Computed values

Q: What does r2SCAN molecular dynamics give for one impact of a neutral 15 eV Ar atom on a-Si3N4 with F and NH (rearranged structure) (incident along the normal, aimed at a point 0.1 Å from the middle of the widest gap between the top atoms, on a line that passes 0.24 Å from H 1.7 Å below the top and 0.37 Å from N 2.5 Å below the top, slab at 0 K, depths below the host's highest atom, negative above it) (remark: the total energy wasn't well conserved; one trajectory, not a mean; a learned potential made the glass)?
A: The potential energy gain after 1.3 fs is -0.04 eV, the potential energy gain after 8.8 fs is 0.01 eV, the potential energy gain after 16.3 fs is 0.88 eV, the potential energy gain after 24.3 fs is 3.69 eV, the potential energy gain after 29.4 fs is 5.32 eV and the potential energy gain after 36.6 fs is 5.35 eV.

Q: What does LC-ωPBE-D3(BJ)/SMD//B3LYP-D4 give for the aq. reaction forming Si(OH)4 plus GeH(SiH3)3 from H2O plus Si(OH)3(Ge(SiH3)3) (undissociated molecules at 1 mol/L in pure water, no explicit solvent) (remark: checked against only a few measurements)?
A: The G(products) − G(reactants) at 25 °C is -87.8 kJ mol⁻¹.

Task: estimate the r2SCAN result for P on Si's site next to Y on Hf's site in HfSiO4 (I41/amd) (charge -2) (remark: such values missed their lab check).
Answer: initial-state ΔE_B(O 1s) w.r.t. perfect crystal (avg. of 2 atoms at r = 3.0 Å from defect center, higher-valued of 2 site types at this r) -0.68 eV, Si 2p XPS binding energy shift from the pristine host (initial-state approximation, one atom 3.1 Å away from the defect center) -0.52 eV, O 1s XPS binding energy shift from the pristine host (initial-state approximation, one atom 3.1 Å away from the defect center) -0.92 eV, O 1s XPS binding energy shift from the pristine host (initial-state approximation, one atom 3.6 Å away from the defect center) -0.92 eV, O 1s XPS binding energy shift from the pristine host (initial-state approximation, one atom 3.9 Å away from the defect center) -0.75 eV and O 1s XPS binding energy shift from the pristine host (initial-state approximation, one atom 4.4 Å away from the defect center) -0.88 eV

Task: estimate the harmonic transition-state theory on RPBE//rev-vdW-DF2 result for the reaction HCOOH* → HCO* + OH* on Ru(10-15) precovered with 1.2 dmbd per nm² (1.69 nm² cell, dmbd: 2,3-dimethylbutadiene) (remark: any barrier to entering the layer is left out).
Answer: log10 of the reactive sticking coefficient at 300 °C, neglecting site blocking by the layer -3.1

Q: What does HSE06 give for Rh on Si's site in 4H-SiC (P63mc) (4H polytype, charge -1, spin 1, on the hexagonal site of Si, about Cs symmetry, nucleus: Si with 4 C at 1.84 to 1.90 Å, 3.1 Å from the atom with the most spin, mean of 2 alike) (remark: the ground state is unsure)?
A: The Voronoi spin population of the atom is 0.031 electrons, the site-projected net spin of s character (PAW sphere) is 0.002 electrons, the p-orbital spin population in the atom's PAW sphere is 0.002 electrons and the atomic d spin population ρ_d (PAW sphere) is 0.008 electrons.

Task: estimate the r2SCAN with semicore states result for a Ga atom (bonded to 4 O at 1.83 to 1.89 Å) (the 3rd highest in coupling of 3 such) in a-GaZnO (Ga:Zn = 1:1) (defect-free, quenched sample 7) (remark: such values missed their lab check; a learned potential made the glass).
Answer: C_Q (e²qQ/h) of ⁷¹Ga 16.0 MHz

Q: What does LAK on r2SCAN geometries give for a Zn atom (bonded to 4 O; 2.93 Å from the defect) at interstitial H (charge +1; as a hydroxyl; nearest metals Zn at 2.2 Å, Zn at 2.4 Å, Zn at 2.6 Å, Zn at 2.7 Å and In at 2.8 Å) in a-InZnO (In:Zn = 1:5) (remark: such values missed their lab check; a learned potential made the glass)?
A: The QCC C_Q for Zn-67 is 20.9 MHz.

Task: estimate the r2SCAN+rVV10//rev-vdW-DF2 result for Co(EtCp)2 adsorbed on Si-terminated CoSi2(111) precovered with 2.7 N(CH3)2 per nm² (1.49 nm² cell) (remark: the same calculation in rev-vdW-DF2 missed its lab check on clean surfaces; includes a transfer of charge that depends on the cell, and is probably overstated).
Answer: change in adsorption energy relative to the clean surface (positive = weaker binding) 0.49 eV

Q: What does r2SCAN give for a Zn atom (with a share of the trapped electrons; neighbours O at 1.95, 1.97 and 2.06 Å; nearest metal Zn at 2.52 Å; 4.14 Å from the defect) at interstitial H (charge -1; as a hydroxyl; nearest metals Zn at 2.3 Å, Zn at 2.4 Å, Zn at 2.6 Å, Ga at 2.6 Å and Zn at 2.6 Å) in a-GaZnO (Ga:Zn = 1:5) (remark: not checked against measurements; a learned potential made the glass; metals trap two of the electrons, and in HSE06 such forms are almost never as stable as charge +1; includes a lasting rearrangement of the glass; without the cell's charged background, about 0.2 eV higher per unit of positive charge; with the core hole its sign may differ)?
A: The initial-state Zn 1s core-level binding energy shift relative to the Zn average in the defect-free film is 0.95 eV and the Zn 1s BE shift (initial state only, same atom, defective minus pristine) is 1.15 eV.

Q: What does LAK on r2SCAN geometries give for a Zn atom (bonded to 5 O at 1.98 to 2.15 Å) in a-InGaZnO (In:Ga:Zn = 5:1:3) (defect-free, quenched sample 5) (remark: such values missed their lab check; a learned potential made the glass)?
A: The QCC C_Q for Zn-67 is 22.1 MHz.

Task: estimate the r2SCAN-D4/SMD//B3LYP-D4 result for aqueous Si-O hydrolysis of low-k OSG (cluster model Si(CH3)(OH)2-OSiH3) (no further explicit waters, etchant at 1 mol/L, associative path) (remark: this method missed its lab check).
Answer: ΔG of the reactant complex vs. separated reactants (25 °C) 5.3 kJ mol⁻¹, free energy of the Si–O bond-forming transition state TS1 relative to the isolated reactants at 25 °C 119.8 kJ mol⁻¹, ΔG of the adduct intermediate with respect to the separate reactants at 25 °C 114.0 kJ mol⁻¹, free-energy change from the separated reactants to the second transition state (Si–O bond scission accompanied by hydrogen transfer) at 25 °C 144.3 kJ mol⁻¹ and ΔG_PC relative to isolated reactants (T = 25 °C) 25.1 kJ mol⁻¹

Task: estimate the r2SCAN result for an O atom (bonded to 3 In; 3.52 Å from the defect) at an O vacancy (charge 0; the missing O was bonded to 2 In and 2 Ga; nearest metals Ga at 1.6 Å, In at 1.8 Å, In at 2.5 Å, Ga at 2.8 Å and Zn at 2.9 Å) in amorphous In-Ga-Zn oxide (In:Ga:Zn = 2:3:1) (remark: such values missed their lab check; a learned potential made the glass).
Answer: NQCC C_Q for ¹⁷O 5.85 MHz and η_Q 0.27

Task: estimate the ωB97M-V//ωB97X-D3(BJ) result for gaseous CoFCl(tmeda)⁺ (quintet, cation of: chlorofluoro(tetramethylethylenediamine)cobalt).
Answer: triplet–quintet electronic energy gap, E(triplet) − E(quintet) 0.42 eV

Task: estimate the LAK on r2SCAN geometries result for an In atom (bonded to 5 O; 2.27 Å from the defect) at an O vacancy (charge +2; the missing O was bonded to 3 In and 1 Ga; nearest metals In at 2.2 Å, In at 2.3 Å, Ga at 2.4 Å, In at 2.5 Å and In at 3.3 Å) in a-InGaZnO (In:Ga:Zn = 2:1:1) (remark: such values missed their lab check, which had only other elements; a learned potential made the glass).
Answer: QCC C_Q for In-115 347 MHz

Task: estimate the RPBE ΔSCF on r2SCAN+rVV10 geometries result for an O atom (in OH; bonded to H, and to 3 Ti of the surface) of the adsorbed product of the step H2O → OH* + H* (H2O dissociates at a bond to H) on bare Ti(0001) (coverage 0.84 per nm²) (remark: not checked against measurements; the product may have lower forms).
Answer: shift in O 1s core ionisation energy (binding energy plus adsorbate-free surface work function) relative to oxygen attached to 2 H in H2O gas -2.88 eV

Q: What does r2SCAN-D4/SMD//B3LYP-D4 with no outer waters and a literature proton hydration energy give for the reaction of [Bi(C2H5O7P2)(H2O)4] with H2O in water to give [Bi(C2H5O7P2)(OH)(H2O)4]⁻ and H⁺ (ligand, in any protonation state: 1-hydroxyethane-1,1-diphosphonate) (remark: the same calculation in ωB97M-V/SMD missed its lab check; the method's mean absolute error on like measurements is 4.0 log units)?
A: The pKa value at 25 °C is 4.9.